Calculated properties

reaction Al(Me-amd)Cl2* → Al(Me-amd)Cl* + Cl* on Al/Cu-terminated η2-CuAl(001) (axes b < c < a), Me-amd: N,N'-dimethylacetamidinate by harmonic transition-state theory on optB88-vdW//rev-vdW-DF2 (remark: the same calculation in rev-vdW-DF2 missed its lab check on barriers) → log10 of the forward rate constant in s⁻¹ at 200 °C 10.1, log10 of the forward rate constant in s⁻¹ at 300 °C 10.5, log10 of the forward rate constant in s⁻¹ at 400 °C 10.8, log10 of the site-normalized backward rate constant in s⁻¹ at unit coverages, 300 °C 5.3, log₁₀ of the surface reaction probability per collision from the gas phase at 300 °C 0.0
gaseous TaCl3(OiPr)2, name: trichlorodiisopropoxotantalum by binary-encounter-Bethe (BEB) theory on G0W0 levels//ωB97X-D3(BJ) (remark: not checked against measurements) → Maxwellian electron-impact ionization rate coefficient at T_e = 2 eV 6.2e-16 m³/s, Maxwellian electron-impact ionization rate coefficient at T_e = 3 eV 5.9e-15 m³/s, Maxwellian electron-impact ionization rate coefficient at T_e = 5 eV 4.3e-14 m³/s, Maxwellian electron-impact ionization rate coefficient at T_e = 10 eV 2.4e-13 m³/s